PrBiOSe2 (P4/nmm) was studied in r2SCAN+rVV10 (remark: 4f moments left out), where its net magnetic moment equals 0.0 μB per atom.
Within r²SCAN, ScW₄N₆ (P3̄1m) is found to have a net magnetic moment of 0.0 μB per atom.
LaTc₄Si₂ (Cmmm) was studied in GGA-PBE, where its net magnetic moment equals 0.0 μB per atom.
Within r²SCAN, Zr₂Os₃Ir (P6₃/mmc) is found to have a net magnetic moment of 0.0 μB per atom.
Within r²SCAN, CaCoSi (P4/nmm) is found to have a net magnetic moment of 0.0 μB per atom.
NaLaTe₂ (I4₁/amd) was studied in r2SCAN+rVV10, where its net magnetic moment equals 0.0 μB per atom.
IrSbTe (P2₁3) was studied in r²SCAN, where its net magnetic moment equals 0.0 μB per atom.
fluorite-type SrCl2 (Fm-3m) was studied in r²SCAN, where its net magnetic moment equals 0.0 μB per atom.
WS2Cl2 (C2/m) was studied in r2SCAN+rVV10, where its net magnetic moment equals 0.0 μB per atom.
SrGa₂O₄ (P6₃22) was studied in r²SCAN, where its net magnetic moment equals 0.0 μB per atom.
Within r²SCAN, TiW₂B₄ (P4₂/mmc) is found to have a net magnetic moment of 0.0 μB per atom.
Within r²SCAN, Ni₂SbTe₂ (P6₃mc) is found to have a net magnetic moment of 0.0 μB per atom.
CdAl₂O(BO₃)₂ (R32) was studied in r2SCAN+rVV10, where its net magnetic moment equals 0.0 μB per atom.
BaLaSnS (Cmcm) was studied in r²SCAN, where its net magnetic moment equals 0.0 μB per atom.
beta-Ca₃N₂ was studied in r²SCAN, where its net magnetic moment equals 0.0 μB per atom.
Within r2SCAN+rVV10, LiAlTe₂ (P4̄m2) is found to have a net magnetic moment of 0.0 μB per atom.